First-principles data

We ran PBEsol on a neutral Ca vacancy (14-fold site) in Ca3PdAg2 [P4/mmm] (24-atom cell, from the pure elements) (remark: doubtful) and found that its formation enthalpy is 1.5 eV.
We ran vdW-DF-cx on a neutral Ti vacancy (site 2 of 3) in Ti4Mo3Al9 [P4/mmm] (32-atom cell, chemical potentials of the pure elements) (remark: doubtful: it includes the strain energy of another functional's geometry) and found that its formation enthalpy is 2.0 eV.
When a neutral Ti vacancy (site 1 of 2) in Ti3C2O [C2/m] (36-atom cell, chemical potentials of the pure elements) is calculated with r2SCAN, the formation enthalpy is 4.6 eV.
We ran PBEsol on a neutral Ni vacancy in RuNi2Al3 [P-3m1] (36-atom cell, chemical potentials of the pure elements) and found that its formation enthalpy is 1.2 eV.
We ran PBEsol on a neutral Mo-on-N antisite (next to 2 Hf and 3 Mo) in HfMoN2 [P-6m2] (32-atom cell, from the pure elements) and found that its formation enthalpy is 5.8 eV.
When a neutral Au vacancy (next to 6 Ag and 6 Au) in Au2Ag [I41/amd] (24-atom simulation cell, Ag-rich chemical potentials) is calculated with r2SCAN, the formation enthalpy is 0.7 eV.
When a neutral Nb vacancy (next to 8 Nb) in TaNb8 [I4/mmm] (27-atom simulation cell, Ta-rich chemical potentials) is calculated with PET-MAD-S 1.6 (machine-learned potential), the formation enthalpy is 2.6 eV.
When a neutral Sc vacancy (14-fold site) in Sc4Zn3Al [R-3m] (32-atom cell, from the pure elements) is calculated with r2SCAN+D3(BJ), the formation enthalpy is 2.5 eV.